Computed values

YTaSe₄ (space group #187) | rev-vdW-DF2 | volume 24.6 Å³ per atom
L12 Ni3Pt (space group Pm-3m) | PBEsol | net magnetic moment 0.61 μB per atom [measured: saturation moment per atom = 0.415 μB (Cu3Au type, 0 K, ordered state)]